First-principles data

Crystal; Symmetry; System; Theory; Remark; Result
zinc-blende gallium arsenide; F-43m, no. 216; As–Ga defect pair (As_Ga–Ga_As), charge +1, spin 1/2, about Cs symmetry, nucleus: As with 4 Ga at 2.45 to 2.46 Å, 8.0 Å from the atom with the most spin, mean of 2 alike; HSE06; "probably depends on the cell's size; sensitive to the k-mesh"; "∫(ρ↑ − ρ↓) dV over the atom's Voronoi cell 0.022 electrons; Ns↑ − Ns↓ in the atom's PAW sphere 0.001 electrons; p-orbital spin population in the atom's PAW sphere 0.013 electrons"
c-silicon; -; Pt–Se defect pair (Pt_Si–Se_Si), charge +1, spin 1/2, about C1 symmetry, nucleus: Si with 4 Si at 2.35 to 2.36 Å, 5.93 Å from the atom with the most spin; HSE06; sensitive to the k-mesh; "∫(ρ↑ − ρ↓) dV over the atom's Voronoi cell 0.035 electrons; Ns↑ − Ns↓ in the atom's PAW sphere 0.003 electrons; p-orbital spin population in the atom's PAW sphere 0.014 electrons; d contribution to the site's PAW-sphere spin magnetisation 0.001 electrons"
zinc-blende indium phosphide; F-43m, no. 216; Ga incorporated on the P sublattice, charge 0, spin 1, about C3v symmetry, nucleus: Ga with 4 In at 2.54 to 2.69 Å, part of the defect and with the most spin; HSE06; the ground state is unsure; "∫(ρ↑ − ρ↓) dV over the atom's Voronoi cell 0.632 electrons; Ns↑ − Ns↓ in the atom's PAW sphere -0.001 electrons; p-orbital spin population in the atom's PAW sphere 0.454 electrons; d contribution to the site's PAW-sphere spin magnetisation 0.016 electrons"
alpha-quartz silica; P3221, no. 154; Ir incorporated on the Si sublattice, charge -2, spin 1/2, about C1 symmetry, nucleus: Si with 4 O at 1.58 to 1.64 Å, 3.04 Å from the atom with the most spin; r²SCAN on HSE06 geometries; -; ∫(ρ↑ − ρ↓) dV over the atom's Voronoi cell 0.002 electrons
diamond-cubic Ge; Fd-3m; interstitial vanadium (V, which isn't a vacancy), at the measured lattice, charge +2, spin 3/2, about Td symmetry, nucleus: Ge with 4 Ge at 2.44 to 2.52 Å and 1 V at 2.58 Å, 2.58 Å from the atom with the most spin, mean of 4 alike; PBEsol on HSE06 geometries; -; ∫(ρ↑ − ρ↓) dV over the atom's Voronoi cell 0.032 electrons
4H-SiC; P63mc; C on Si's site next to vanadium (V, which isn't a vacancy) on Si's site, 4H polytype, charge -1, spin 1, on the quasi-cubic site of Si and the quasi-cubic site of Si, about C1 symmetry, nucleus: Si with 4 C at 1.85 to 1.91 Å, 3.06 Å from the atom with the most spin; PBEsol on HSE06 geometries; -; ∫(ρ↑ − ρ↓) dV over the atom's Voronoi cell 0.013 electrons
antiferrodistortive strontium titanate; -; Ag incorporated on the Ti sublattice, charge 0, spin 1/2, about C1 symmetry, nucleus: Ag with 6 O at 1.97 to 2.11 Å, part of the defect and with the most spin; PBEsol on HSE06 geometries; "this charge is never the stable one; some of the distortion may be the host's own"; ∫(ρ↑ − ρ↓) dV over the atom's Voronoi cell 0.336 electrons
monoclinic hafnium oxide; P21/c, no. 14; Sc–Si defect pair (Sc_Hf–Si_Hf), charge -2, spin 1/2, about C1 symmetry, nucleus: Sc with 7 O at 2.05 to 2.31 Å, part of the defect, 2.88 Å from the atom with the most spin; HSE06; -; "∫(ρ↑ − ρ↓) dV over the atom's Voronoi cell 0.001 electrons; Ns↑ − Ns↓ in the atom's PAW sphere 0.001 electrons"
cubic yttrium oxide; -; N–Si defect pair (N_O–Si_Y), charge -1, spin 1/2, on the Y site with 6 O at a mean 2.28 Å, about C1 symmetry, nucleus: Si with 3 O at 1.69 to 1.73 Å and 1 N at 1.74 Å, part of the defect, 3.77 Å from the atom with the most spin; DD-PBE0 on HSE06 geometries; this charge is never the stable one; ∫(ρ↑ − ρ↓) dV over the atom's Voronoi cell 0.005 electrons
wurtzite AlN; P63mc; Si on Al's site next to a vacancy of N, charge -3, spin 1/2, about Cs symmetry, nucleus: N with 3 Al at 1.80 to 1.82 Å, 2.66 Å from the atom with the most spin, mean of 2 alike; r²SCAN on HSE06 geometries; -; ∫(ρ↑ − ρ↓) dV over the atom's Voronoi cell 0.097 electrons
rutile tin dioxide; P42/mnm, no. 136; Al–Nb defect pair (Al_Sn–Nb_Sn), charge +1, spin 1/2, about Cs symmetry, nucleus: Sn with 6 O at 2.05 to 2.10 Å, 4.63 Å from the atom with the most spin, mean of 2 alike; r²SCAN on HSE06 geometries; -; ∫(ρ↑ − ρ↓) dV over the atom's Voronoi cell -0.001 electrons
HZO (HfZrO4); Pc, no. 7; F–La defect pair (F_O–La_Hf), polar orthorhombic phase, Hf and Zr in alternate (001) planes, charge -1, spin 1/2, on the O site with 1 Hf and 2 Zr at a mean 2.11 Å, about C1 symmetry, nucleus: Zr with 6 O at 2.10 to 2.40 Å and 1 F at 2.16 Å, with the most spin; HSE06; -; "∫(ρ↑ − ρ↓) dV over the atom's Voronoi cell 0.426 electrons; Ns↑ − Ns↓ in the atom's PAW sphere 0.038 electrons; d contribution to the site's PAW-sphere spin magnetisation 0.314 electrons; f-orbital spin population in the atom's PAW sphere 0.001 electrons"
zinc-blende SiGe; F-43m, no. 216; Se incorporated on the Si sublattice, an ordered alloy, charge +1, spin 1/2, about Td symmetry, nucleus: Ge with 3 Si at 2.38 to 2.39 Å and 1 Se at 2.60 Å, with the most spin, mean of 4 alike; DD-PBE0 on HSE06 geometries; -; ∫(ρ↑ − ρ↓) dV over the atom's Voronoi cell 0.116 electrons
α-quartz germanium dioxide; -; F–Y defect pair (F_O–Y_Ge), charge +1, spin 1/2, about C1 symmetry, nucleus: F with 1 Ge at 1.82 Å and 1 Y at 2.19 Å, part of the defect, 2.94 Å from the atom with the most spin; r²SCAN on HSE06 geometries; -; ∫(ρ↑ − ρ↓) dV over the atom's Voronoi cell -0.001 electrons
monoclinic ZrO2; P21/c; Cl on O's site next to Ta on Zr's site, charge 0, spin 1, on the O site with 3 Zr at a mean 2.09 Å, about C1 symmetry, nucleus: Zr with 7 O at 2.05 to 2.28 Å, 3.19 Å from the atom with the most spin; PBEsol on HSE06 geometries; -; ∫(ρ↑ − ρ↓) dV over the atom's Voronoi cell 0.078 electrons
theta-alumina; -; Hf incorporated on the Al sublattice, charge 0, spin 1/2, on the Al site with 6 O at a mean 1.93 Å, about Cs symmetry, nucleus: Al with 6 O at 1.84 to 2.00 Å, 4.39 Å from the atom with the most spin; r²SCAN on HSE06 geometries; -; ∫(ρ↑ − ρ↓) dV over the atom's Voronoi cell 0.008 electrons
zircon-type ZrSiO4; -; N–P defect pair (N_O–P_Si), charge -1, spin 1/2, about C1 symmetry, nucleus: Si with 4 O at 1.61 to 1.63 Å, 3.68 Å from the atom with the most spin; PBEsol on HSE06 geometries; this charge is never the stable one; ∫(ρ↑ − ρ↓) dV over the atom's Voronoi cell 0.004 electrons
hexagonal lanthanum oxide; -; Al–Ge defect pair (Al_La–Ge_La), charge 0, spin 1/2, about C1 symmetry, nucleus: La with 7 O at 2.34 to 2.76 Å, 3.8 Å from the atom with the most spin, mean of 2 alike; PBEsol on HSE06 geometries; this charge is never the stable one; ∫(ρ↑ − ρ↓) dV over the atom's Voronoi cell 0.007 electrons
β-silicon nitride; -; Tc incorporated on the Si sublattice, charge +1, spin 1, about Cs symmetry, nucleus: Si with 4 N at 1.71 to 1.75 Å, 2.95 Å from the atom with the most spin; DD-PBE0 on HSE06 geometries; -; ∫(ρ↑ − ρ↓) dV over the atom's Voronoi cell 0.010 electrons
wurtzite gallium nitride; P63mc, no. 186; Cr incorporated on the Ga sublattice, charge -1, spin 2, about C3v symmetry, nucleus: Cr with 4 N at 2.02 to 2.10 Å, part of the defect and with the most spin; DD-PBE0 on HSE06 geometries; -; ∫(ρ↑ − ρ↓) dV over the atom's Voronoi cell 3.582 electrons
hexagonal boron nitride; -; B–Mg defect pair (B_N–Mg_B), at the measured lattice, charge +2, spin 1/2, about Cs symmetry, nucleus: B with 3 N at 1.53 to 1.62 Å, part of the defect and with the most spin; HSE06; -; "∫(ρ↑ − ρ↓) dV over the atom's Voronoi cell 0.459 electrons; Ns↑ − Ns↓ in the atom's PAW sphere 0.042 electrons; p-orbital spin population in the atom's PAW sphere 0.226 electrons"
zinc-blende GaP; F-43m; Si on Ga's site next to a vacancy of Ga, charge +1, spin 3/2, about Cs symmetry, nucleus: P with 4 Ga at 2.36 to 2.37 Å, 3.79 Å from the atom with the most spin, mean of 2 alike; r²SCAN on HSE06 geometries; the ground state is unsure; ∫(ρ↑ − ρ↓) dV over the atom's Voronoi cell 0.051 electrons